DFT results

Task: estimate the PET-OMAD-S (machine-learned potential) result for PtSnZr<sub>6</sub> [Pm-3].
Answer: G<sub>H</sub> 45.43 GPa, Young's modulus E in the Hill approximation 120.3 GPa, stiffness matrix element C11 206.6 GPa, stiffness matrix element C12 68.12 GPa, stiffness matrix element C44 34.05 GPa and ν<sub>VRH</sub> 0.325

Task: estimate the PBEsol+D3(BJ) result for HLi<sub>2</sub>PSe<sub>4</sub> [P1].
Answer: hole effective mass (harmonic mean over directions) 1.218 m_0

As measured, O2Si (P3221) has an electronic permittivity of 2.4 (α-quartz), a refractive index of 1.55 (quartz, rounded) and a size of the birefringence of 0.009 (quartz (amethyst), single crystal).
Q: What does r²SCAN give for alpha-quartz O<sub>2</sub>Si [P3<sub>2</sub>21]?
A: The lowest optical-branch frequency at the BZ center (negative for an imaginary mode) is 129.8 1/cm, the ε<sub>∞</sub> (isotropic average) is 2.384, the directionally averaged long-wavelength refractive index is 1.544 and the refractive index difference n<sub>e</sub> − n<sub>o</sub> is 0.009.

Q: What does r²SCAN give for AlCu<sub>3</sub>Te<sub>4</sub> [I-42m] (+2% [001] uniaxial strain)?
A: The lattice parameter a is 5.857 angstrom, the c is 12.23 angstrom, the theoretical density is 5.762 g/cc, the mean nearest-neighbor separation is 2.561 angstrom, the minimum first-shell distance around Te is 2.548 angstrom and the longest Te bond length in the first coordination shell is 2.635 angstrom.

Task: estimate the HSE06+D3 result for C<sub>16</sub>H<sub>48</sub>Ge<sub>4</sub>Ga<sub>2</sub>P<sub>2</sub> [P-1].
Answer: electron band mass 0.51 m_0

Task: estimate the AM05 result for Nb<sub>3</sub>Si<sub>2</sub>Sn<sub>2</sub>Ti [P3m1].
Answer: theoretical band gap 0.00 eV

Q: What does SevenNet-l3i5 (machine-learned potential) give for CrZn<sub>12</sub> [Im-3] (remark: not the ground state)?
A: The polycrystalline P-wave velocity is 3.454 km s⁻¹, the transverse wave speed c<sub>T</sub> in a polycrystalline solid is 1.337 km s⁻¹ and the Debye temperature from elastic constants is 181.5 K.

Task: estimate the r²SCAN result for AgCo<sub>2</sub>S<sub>4</sub> [Fd-3m] (7.5 GPa).
Answer: density of states within about 0.4 eV of the Fermi energy 0.441 states/eV per atom

Task: estimate the r²SCAN result for Ag<sub>2</sub>Bi<sub>4</sub>Mg<sub>2</sub>Sr<sub>3</sub> [P-3m1] (biaxially strained by -2.4% in the (0001) plane).
Answer: lattice parameter a 4.753 angstrom, c 16.98 angstrom, theoretical density 6.816 g/cc, mean nearest-neighbor separation 3.000 angstrom, minimum first-shell distance around Bi 2.745 angstrom and longest Bi bond length in the first coordination shell 2.968 angstrom

Q: What does MS1 give for Co<sub>5</sub>NbNiTi [Pmm2] (remark: doubtful)?
A: The spin polarisation near the Fermi level is -82.78 % and the largest local magnetic moment (spin contribution) is 1.233 μ_B.

Q: What does r2SCAN+rVV10 give for C<sub>12</sub>H<sub>12</sub>N<sub>2</sub>Te<sub>2</sub> [P-1] (+1.5% [001] uniaxial strain)?
A: The electron band mass is 1.15 m_0.

Q: What does GGA-PBEsol give for Hf2CoNi3Si4 [Cm]?
A: The density of states within about 0.2 eV of the Fermi energy is 0.682 states/eV per atom.